Calculated properties

According to GGA-PBEsol, Pt7Co (#139) (on the lattice of Rh7Co) has a net magnetic moment μ of 0.00 μB per atom.